Relaxed structures from a DFT study of the aqueous cleavage of the Si-N bond of Si(OSiH3)(NH2)2-NHSiH3 (a cluster model of silicon oxynitride) by OH⁻ with N(CH3)4⁺; 3 further explicit waters, its parts already together

They can include metastable forms and fragments. Learned potentials proposed many of the starting structures.

The reactants' complex (4 C, 30 H, 4 N, 5 O and 3 Si atoms, singlet), relaxed in B3LYP-D4 in a continuum of water:
46
pbc="F F F"
N 0.433 1.213 3.648
Si -0.271 0.936 2.096
N 0.59 1.973 1.023
O -1.896 1.243 2.104
Si -3.155 2.112 1.518
N -0.175 -0.701 1.64
Si -1.487 -1.809 1.499
O 2.365 -1.845 0.933
C 0.887 -0.099 -1.918
N -0.39 -0.124 -2.705
C -0.135 0.376 -4.095
C -1.404 0.754 -2.037
C -0.91 -1.528 -2.768
O 3.154 0.621 0.661
O 1.522 -3.594 -0.778
O 3.307 0.99 3.44
H 0.365 2.162 4.022
H 0.155 0.56 4.382
H 0.217 2.098 0.083
H 0.887 2.879 1.387
H -3.616 3.082 2.542
H -4.266 1.187 1.188
H -2.752 2.851 0.295
H 0.767 -1.105 1.444
H -2.245 -1.977 2.769
H -2.477 -1.405 0.465
H -0.931 -3.13 1.11
H 2.814 -2.265 1.68
H 1.263 0.93 -1.902
H 0.672 -0.439 -0.901
H 1.609 -0.765 -2.403
H -1.076 0.339 -4.657
H 0.617 -0.27 -4.564
H 0.233 1.407 -4.032
H -0.998 1.77 -1.972
H -1.597 0.357 -1.035
H -2.323 0.744 -2.634
H -1.078 -1.883 -1.746
H -0.162 -2.154 -3.268
H -1.85 -1.527 -3.332
H 2.302 1.114 0.696
H 2.873 -0.356 0.747
H 0.586 -3.719 -0.568
H 1.854 -2.915 -0.086
H 2.329 1.05 3.565
H 3.393 0.865 2.466

The products' complex (4 C, 30 H, 4 N, 5 O and 3 Si atoms, singlet), relaxed in B3LYP-D4 in a continuum of water:
46
pbc="F F F"
N -2.82 -2.063 -1.157
Si -1.288 -1.363 -0.77
N -0.131 -2.51 -1.393
O -1.28 -1.366 0.907
Si -0.898 -2.347 2.162
N -2.233 1.296 2.197
Si -3.716 0.396 2.222
O -0.939 0.095 -1.298
C 3.824 1.445 0.918
N 2.498 1.149 0.287
C 1.943 2.4 -0.324
C 1.548 0.641 1.33
C 2.67 0.109 -0.78
O 0.191 0.701 -3.543
O -0.052 -2.028 -4.204
O -1.964 2.384 -0.469
H -3.629 -1.735 -0.631
H -3.071 -2.136 -2.142
H 0.854 -2.294 -1.24
H -0.287 -3.489 -1.152
H -1.953 -3.371 2.381
H -0.771 -1.515 3.382
H 0.391 -3.043 1.915
H -2.052 1.905 2.996
H -3.67 -0.863 3.016
H -4.746 1.283 2.819
H -4.117 0.042 0.84
H -0.232 0.463 -2.647
H 4.503 1.82 0.142
H 4.217 0.519 1.354
H 3.678 2.203 1.696
H 2.643 2.753 -1.091
H 1.829 3.152 0.466
H 0.97 2.167 -0.771
H 0.592 0.417 0.847
H 1.973 -0.267 1.774
H 1.422 1.417 2.094
H 3.057 -0.806 -0.315
H 3.378 0.489 -1.525
H 1.693 -0.076 -1.238
H -1.394 0.756 1.984
H 1.111 0.92 -3.335
H 0.073 -1.055 -4.129
H -0.114 -2.301 -3.252
H -1.589 1.515 -0.803
H -2.115 2.192 0.483

An intermediate (4 C, 30 H, 4 N, 5 O and 3 Si atoms, singlet), relaxed in B3LYP-D4 in a continuum of water:
46
pbc="F F F"
N 2.02 -3.029 -0.25
Si 1.287 -1.46 -0.518
N 1.935 -1.017 1.428
O 0.82 -1.815 -2.162
Si -0.623 -2.011 -2.886
N 2.189 -0.063 -1.039
Si 2.403 0.394 -2.685
O -0.86 -1.836 2.483
C -0.799 2.16 -1.33
N -1.478 2.421 -0.019
C -2.666 1.516 0.114
C -1.927 3.849 0.039
C -0.517 2.148 1.099
O 0.265 -4.171 1.77
O -0.271 -1.265 0.021
O -0.122 0.136 4.007
H 2.16 -3.595 -1.084
H 2.846 -3.102 0.342
H 1.525 -1.657 2.112
H 1.651 -0.078 1.717
H -1.486 -0.803 -2.809
H -0.379 -2.296 -4.326
H -1.391 -3.157 -2.325
H 2.679 0.515 -0.36
H 3.102 -0.617 -3.522
H 1.15 0.764 -3.396
H 3.262 1.613 -2.676
H -1.818 -1.952 2.559
H 0.065 2.83 -1.414
H -0.472 1.117 -1.347
H -1.514 2.353 -2.138
H -2.318 0.479 0.069
H -3.149 1.717 1.078
H -3.356 1.725 -0.712
H -1.046 4.495 -0.057
H -2.624 4.028 -0.789
H -2.423 4.02 1.001
H 0.349 2.81 0.983
H -0.21 1.1 1.036
H -1.025 2.343 2.051
H -0.184 -3.328 2.076
H 0.841 -3.87 1.027
H 2.951 -1.066 1.539
H -0.422 -0.651 3.429
H -0.505 -1.446 0.993
H 0.086 -0.252 4.869

An intermediate (4 C, 30 H, 4 N, 5 O and 3 Si atoms, singlet), relaxed in B3LYP-D4 in a continuum of water:
46
pbc="F F F"
N -1.335 1.698 -2.679
Si -1.003 0.483 -1.427
N -2.324 -0.28 -0.523
O -1.073 -0.826 -2.665
Si -1.978 -1.707 -3.662
N 0.651 -0.02 -1.146
Si 1.424 -1.315 -1.955
O -0.791 1.758 -0.173
C 1.438 -1.318 2.273
N 0.901 -0.209 3.127
C 1.558 1.082 2.742
C 1.187 -0.503 4.568
C -0.581 -0.096 2.923
O 1.261 3.432 -0.794
O -1.365 -2.72 0.417
O 1.125 2.608 -3.54
H -1.839 1.385 -3.506
H -1.733 2.583 -2.365
H -3.064 -0.721 -1.068
H -2.752 0.267 0.221
H -1.177 -2.823 -4.233
H -3.161 -2.305 -2.976
H -2.505 -0.901 -4.804
H 1.202 0.505 -0.474
H 0.832 -2.662 -1.71
H 1.599 -1.169 -3.425
H 2.809 -1.388 -1.392
H -0.634 -2.931 -0.183
H 1.202 -1.093 1.228
H 0.959 -2.255 2.578
H 2.523 -1.376 2.421
H 1.157 1.88 3.378
H 2.639 0.98 2.892
H 1.334 1.288 1.69
H 0.789 0.317 5.177
H 0.7 -1.448 4.835
H 2.273 -0.583 4.698
H -1.044 -1.048 3.205
H -0.956 0.716 3.557
H -0.77 0.126 1.867
H 0.506 2.845 -0.523
H 1.359 3.232 -1.748
H -1.678 -1.817 0.114
H -1.592 2.271 0
H 1.693 1.835 -3.674
H 0.232 2.225 -3.265

An intermediate (4 C, 30 H, 4 N, 5 O and 3 Si atoms, singlet), relaxed in B3LYP-D4 in a continuum of water:
46
pbc="F F F"
N 0.201 0.06 3.592
Si -0.218 0.055 1.911
N -1.506 1.028 1.233
O 1.056 1.148 1.439
Si 1.582 2.663 1.674
N -1.658 -1.352 2.373
Si -1.156 -2.817 3.263
O -0.69 -3.425 -0.309
C 0.381 1.851 -2.024
N 1.336 0.9 -2.679
C 1.618 1.356 -4.078
C 0.732 -0.472 -2.715
C 2.616 0.863 -1.899
O -3.013 -2.296 0.093
O -2.602 -0.052 -1.21
O 0.408 -1.17 0.922
H 0.892 0.721 3.935
H -0.45 -0.188 4.331
H -1.292 2.009 1.064
H -2.438 0.962 1.638
H 1.923 2.913 3.103
H 2.8 2.898 0.858
H 0.555 3.668 1.276
H -2.161 -1.655 1.492
H -2.114 -3.907 2.962
H -1.213 -2.507 4.709
H 0.205 -3.229 2.877
H -1.64 -3.102 -0.199
H -0.549 1.866 -2.605
H 0.839 2.847 -2.007
H 0.189 1.502 -1.005
H 2.058 2.36 -4.036
H 0.672 1.377 -4.633
H 2.318 0.651 -4.541
H 1.45 -1.155 -3.185
H -0.195 -0.428 -3.298
H 0.516 -0.787 -1.689
H 2.391 0.544 -0.876
H 3.299 0.155 -2.384
H 3.048 1.871 -1.893
H -3.854 -2.745 0.255
H -2.381 -0.875 2.924
H -2.855 -0.929 -0.781
H -2.137 0.401 -0.467
H 1.226 -0.886 0.491
H -0.187 -2.69 0.099
